First-principles data

Compound & Symmetry & Case & Method & Remark & Short-wavelength limit of anomalous group-velocity dispersion in a waveguide [nm] \\
\hline
Sr$_{3}$CaHf$_{4}$O$_{12}$ & Pm, #6 & - & MPB, on r²SCAN with the gap of HSE06 & - & 562 \\
Bi$_{4}$GeTe$_{7}$ & P$\bar{3}$m1, #164 & - & MPB, on r²SCAN+rVV10 with the gap of HSE06 & the shortest wavelength that was tried & 1443 \\
zinc-blende aluminium arsenide & F$\bar{4}$3m, #216 & - & MPB, on r²SCAN with the gap of HSE06 & - & 662 \\
Sr3Sn2O7 & Cmcm & - & MPB, on r²SCAN with the gap of HSE06 & - & 641 \\
Sr$_{3}$CaTi$_{4}$O$_{12}$ & Pm, #6 & - & MPB, on r²SCAN with the gap of HSE06 & - & 676 \\
strontium oxyorthosilicate & P4/ncc, #130 & - & MPB, on r²SCAN with the gap of HSE06 & - & 602 \\
KScGe2O6 & C2/c & - & MPB, on r²SCAN with the gap of HSE06 & - & 634 \\
Sr2ScNbO6 & P21/c & - & MPB, on r²SCAN with the gap of HSE06 & - & 635 \\
BiGaO3 & Pcca & gap: own & MPB, on r²SCAN & - & 740 \\
CaTi$_{2}$SnO$_{6}$ & Pmc2$_{1}$, #26 & - & MPB, on r²SCAN with the gap of HSE06 & - & 732 \\
rhombohedral zinc orthogermanate & - & gap: G0W0 & MPB, on r²SCAN with the gap of G0W0@r²SCAN & - & 685 \\
epsilon-indium(II) selenide & - & - & MPB, on r²SCAN+rVV10 with the gap of HSE06 & - & 1387 \\
inverse spinel dizinc stannate & P4$_{1}$22, #91 & - & MPB, on r²SCAN with the gap of HSE06 & - & 679 \\
Ti$_{2}$Sn$_{3}$O$_{10}$ & Cmm2, #35 & - & MPB, on r²SCAN with the gap of HSE06 & - & 635 \\
Ca$_{3}$PbTi$_{4}$O$_{12}$ & Pm, #6 & - & MPB, on r²SCAN with the gap of HSE06 & - & 670 \\
Mg3WN4 & Pmn21 & - & MPB, on r²SCAN with the gap of HSE06 & - & 634 \\